We ran r2SCAN+rVV10 on a shorted capacitor of polar (Pca21) Hf0.5Zr0.5O2 (001) between Ti-ended TiN(111) electrodes (8 cation planes thick, ordered alloy, rock-salt TiN strained to fit the film, single domain, polarization counted from cubic fluorite, with Ga in place of all the outermost cations and 1/2 O removed for each outermost cation at its top interface, polarized away from the top interface, at the interface that the polarization points toward) (remark: not checked against measurements; an interface reacted; the film became distorted at an interface; the film reconstructed here) and found that its areal density of contacts from the film's O to the electrode's Ti is 22.7 per nm², its shortest length of contacts from the film's O to the electrode's Ti is 2.09 Å, its mean length of contacts from the film's O to the electrode's Ti is 2.18 Å, its areal density of contacts from the film's Hf to the electrode's Ti is 11.4 per nm², its shortest length of contacts from the film's Hf to the electrode's Ti is 2.87 Å and its mean length of contacts from the film's Hf to the electrode's Ti is 3.21 Å.